Simulation summary

Compound  Space group  Case  Method  Remark  Result
diffusion of the Si self-interstitial along the coincidence interface of tetragonal MoSi2(110) with N-terminated WC-type TaN(0001)  -  matched at 4:9 surface cells, rotated by 0.1°, TaN strained by 2.8% and 2.5%  GGA-PBEsol  the same calculation in r2SCAN missed its lab check; an idealized interface  E_segr vs the same defect in bulk MoSi2 (<0 = bound) -5.98 eV
gas-phase conversion of TiCl4 to Ti(CH3S)Cl3 via protonolysis by CH3SH with release of HCl  -  -  ωB97X-D3(BJ)  -  entropy of reaction at 298 K and 1 bar 2.5 J/(mol K); vibrational zero-point term in Δ_rH -4.8 kJ mol⁻¹
amorphous Ga-Zn oxide (Ga:Zn = 1:5)  -  O atom (bonded to 1 Ga and 3 Zn; to 1 Ga and 2 Zn without the defect; 3.01 Å from the defect) at an O vacancy holding one H (charge -1; as H on metal; the missing O was bonded to 1 Ga and 2 Zn; nearest metals Ga at 1.5 Å, Zn at 1.5 Å, Zn at 1.9 Å, Zn at 3.1 Å and Zn at 3.2 Å)  r2SCAN meta-GGA  such values missed their lab check; a learned potential made the glass; it may ionize in a larger cell; metals trap two of the electrons, and in HSE06 such forms are almost never as stable as charge +1  C_Q(¹⁷O) 2.61 MHz; asymmetry parameter of the nuclear quadrupole interaction 0.77
diamond-cubic germanium  No. 227  Y substitutional (YGe), at the measured lattice, charge 0, spin 1/2, about C3v symmetry, nucleus: Ge with 4 Ge at 2.46 to 2.52 Å, 2.52 Å from the atom with the most spin, mean of 3 alike  PBEsol on HSE06 geometries  this charge is never the stable one; probably depends on the cell's size; sensitive to the k-mesh; the isotropic part lacks core polarization  a_iso(⁷³Ge) -9.55 MHz; b(⁷³Ge) (hyperfine tensor with A∥ = a + 2b) -1.20 MHz
TaB2  P6/mmm  F trapped at a vacancy of Ta, F next to 1 B, host B displaced off the lattice sites  r2SCAN meta-GGA  the real crystal is probably full of vacancies, unlike this ideal one; rough, from a coarse k-mesh  defect relaxation volume 0.0 Å^3
Ga on one N site 4.8 Å below the N-terminated ε-TaN(10-11) surface  -  -  rev-vdW-DF2  this method missed its lab check on pure metals  substitution energy of Ga for N, Ga from gaseous GaH3 minus 3/2 H2, N returned to gaseous NH3 minus 3/2 H2 5.67 eV
a (110) superlattice of perovskite SrTiO3 and CaTiO3  -  1 and 3 cation planes in turn, stress-free, space group Pcc2, pseudocubic axes a ≤ b  GGA-PBEsol  the same calculation in r2SCAN+rVV10 missed its lab check; the cell is polar, so this may be a frozen ferroelectric's response; omits the quantum motion that keeps real SrTiO3 non-polar  soft-mode frequency along the a axis 74 cm-1; soft-mode frequency ω_s in the b direction 74 cm-1; frequency of the c-polarised soft phonon 95 cm-1; fraction of the a-axis ionic permittivity due to the soft mode 0.23; b-axis soft-mode contribution normalized to the b-axis ionic dielectric constant 0.23; soft-mode fraction of the ionic dielectric constant along c 0.38
elementary step Al(C2H5)3* ⟶ Al(C2H5)2* + C2H5* on RuAl(100) (Al termination) precovered with 1.9 PF3/nm²  -  1.07 nm² cell  RPBE//rev-vdW-DF2  no saddle, and the path may rise further  peak energy of the proposed reaction pathway with respect to the gaseous reactant 0.24 eV
fluorinated wurtzite ZnO(10-10), with 11.9 F per nm²  -  Cl atom (bonded to 2 Zn of the surface) of reacted TaCl5 (split into Cl4Ta (on F, O and Zn) and Cl (on Zn)), coverage 0.75 per nm²  r2SCAN ΔSCF on r2SCAN+rVV10 geometries  not checked against measurements; the surface is metastable, as it has a lower form; other products may be lower  Cl 2p3/2 binding energy shift with respect to the mean Cl bonded to Ta in the free TaCl5 molecule (5 atoms) -0.49 eV; initial-state contribution to the Cl 2p3/2 XPS shift relative to Cl bonded to Ta in the isolated TaCl5 molecule, averaged over 5 such atoms 0.37 eV; final-state (screening) contribution to the Cl 2p3/2 binding-energy shift relative to Cl bonded to Ta in gaseous TaCl5, averaged over 5 such atoms -0.86 eV
Si vacancy defect near the (001) Si/Si2N2O interface  -  2.3 Å into the Si from interface 1, at a site bonded to 4 Si  HSE06 hybrid DFT  one site in one model; a nearby site is lower; a lower state of another sort isn't counted; includes a wider rearrangement of the stack; not converged with the cell's size; this method missed its lab check  effective correlation energy U (negative for negative-U behavior), charge state +1 0.57 eV; effective correlation energy U (negative for negative-U behavior), charge state -1 -0.46 eV
Si substituted at the Cu position in non-crystalline Cu50Zr50  -  mean over sites  PBEsol on r2SCAN geometries  not checked against measurements; a learned potential made the glass; only 1 site gave a value; sites were chosen for an easy hop of the host's atom  solute–vacancy binding energy for an adjacent Cu vacancy (positive = attraction) -0.08 eV; migration barrier into a neighboring Cu vacancy 0.05 eV
fluorinated α-Al2O3(0001), with 10.2 F per nm²  -  ligand transfer F* + HI → I* + HF, which hands I to a top Al atom (originally bonded to 2 O and 2 F), 1.37 nm² cell  rev-vdW-DF2//r2SCAN+rVV10  not checked against measurements; the starting site has a lower form  energy of the most stable bound state found, relative to the separated reactants -0.40 eV; reaction energy from the most strongly bound state found to the separated products 0.69 eV
zinc-blende GaP  F-43m  interstitial C, charge +1, 1 unpaired electron, no free-carrier scattering, 1e20 defects/cm³  PBEsol (partly with r2SCAN force constants) + T-matrix and Boltzmann transport  the same calculation in r2SCAN missed its lab check on dopants that give free carriers; the defect's scattering is probably a little low; leaves out scattering by the defect's spin or reorientation; from a small supercell, whose images affect the defect strongly  mean phonon-defect scattering rate τ⁻¹ at a frequency of 0.5 THz 0.057 ns⁻¹; mean phonon-defect scattering rate τ⁻¹ at a frequency of 1 THz 1.2 ns⁻¹; mean phonon-defect scattering rate τ⁻¹ at a frequency of 1.5 THz 13 ns⁻¹; mean phonon-defect scattering rate τ⁻¹ at a frequency of 2 THz 93 ns⁻¹; mean phonon-defect scattering rate τ⁻¹ at a frequency of 3 THz 64 ns⁻¹
amorphous In-Ga-Zn oxide (In:Ga:Zn = 3:1:1)  -  Zn atom (bonded to 4 O at 2.00 to 2.08 Å), defect-free, quenched sample 7  HSE06 on r2SCAN geometries  such values missed their lab check; a learned potential made the glass  ⁶⁷Zn NQCC (C_Q) 19.6 MHz
the gas-phase ion-pair formation e⁻ + AlCl3(thf) → AlCl2(thf)⁺ + Cl⁻ + e⁻  -  thf: tetrahydrofuran  CCSD(T)//ωB97X-D3(BJ)  not checked against measurements  0 K thermochemical threshold energy 7.48 eV
entrance-channel complex of the gas-phase RuCl4 + CH3 → RuCl3 + CH3Cl abstraction  -  doublet  PBE0-D3(BJ)//ωB97X-D3(BJ)  not checked against measurements; a ground state's spin is unsure  enthalpy at 298 K with respect to the infinitely separated reactants -106.1 kJ mol⁻¹